Computed values

Within DFT-PBEsol, the band of the Si-O stretch of OH bonded to Si (mixed with the motion of the slab's own bonds; 2 modes per cell) at the reacting site after the step O-H* + BCl3 → O-BCl2* + HCl on hydroxylated (101) face of α-cristobalite SiO₂ with 4.9 OH nm⁻² present as single silanols (cell area 1.6 nm²) (remark: the product may have lower forms) is found to have a mean bond length ⟨r⟩ of the stretching bonds of 1.630 Å.
Within rev-vdW-DF2, the band of the O-H stretch of hydrogen-bonded OH bonded to two Hf (one mode per cell) at the reacting site before the step O-H* + Ru(EtCp)(dmpd) → O-Ru(EtCp)* + Hdmpd (dmpd = 2,4-dimethylpentadienyl) on hydroxylated m-HfO₂(1̄11) surface (OH coverage: 2.3 nm⁻² terminal, 2.3 nm⁻² bridging) (cell area 1.3 nm²) is found to have a mean bond length ⟨r⟩ of the stretching bonds of 1.012 Å.